We ran DFT-PBE on the (100) surface of CoNiSi4 [C2/m] (18.7 Å film) and found that its surface energy is 1.25 J/m2.